First-principles data

AgIn (space group #11) by HISS → theoretical VBM–CBM gap 0.0 eV